Simulation summary

In experiments on unstrained CaF2 (fluorite, Fm-3m), the smallest direct gap is 11.7 eV (single crystal, Γ15-Γ1 interband transition, above exciton peak, reflection spectra).
Task: estimate the LDA result for cubic CaF2 (uniaxial strain ε = -1.5% along [110]).
Answer: computed smallest direct gap 7.235 eV

Q: What does PBEsol give for SrPt2Hg3 (P6/mmm) (+2.25% shear strain between [0001] and [11-20])?
A: The mean distance to the nearest neighbour is 2.859 Å, the shortest distance from Hg to its first shell of neighbours is 2.743 Å and the longest distance from Hg to its first shell of neighbours is 2.958 Å.

Q: What does GW (G0W0 from r²SCAN) give for CdZnGeO4 (Imma)?
A: The computed band gap is 2.25 eV.

Task: estimate the PBEsol result for Sn2Si3C3 (Pm).
Answer: bulk modulus 96 GPa

Task: estimate the LDA result for MnPt8 (I4/mmm) (shear strain of +6.75% between the [100] and [001] directions).
Answer: net moment 0.47 μB/atom

Q: What does r²SCAN+rVV10 give for NiAsS4 (C2/m)?
A: The mean distance from the Ni site to its 6 nearest neighbours is 2.281 Å.

Task: estimate the PBEsol result for CaWSe4 (I41/a).
Answer: mean electron mass 0.76 m_e

Q: What does r2SCAN give for MoPt2-type VPt2 ((010) in-plane biaxial strain of -2.25%)?
A: The density of states within about 0.2 eV of the Fermi level is 0.614 states/eV per atom, the mean Fermi velocity is 5.295 10⁵ m/s, the energy relative to the unstrained cell is 16.26 meV/atom and the mean in-plane stress, positive in tension is -8.352 GPa.